{"formula": "AgAl", "sg": "P3m1", "case": "in the unit cell of AgIn", "xc": "PW91", "computed electronic band gap [eV]": 0.00}
{"formula": "InSn₃", "sg": "I4/mmm", "xc": "PBE+D3(BJ)", "computed electronic band gap [eV]": 0.00}
{"formula": "caesium hexachlorogermanate", "sg": "Fm3̄m", "xc": "DFT (r2SCAN)", "computed electronic band gap [eV]": 2.66}
{"formula": "wurtzite zinc(II) sulfide", "case": "+1% [0001] uniaxial strain, lateral dimensions fixed", "xc": "HSE06@PBE", "computed electronic band gap [eV]": 3.40, "experimental value": "unstrained ZnS (2H, P63mc): band gap 3.91 eV (2 K, gap at Gamma)"}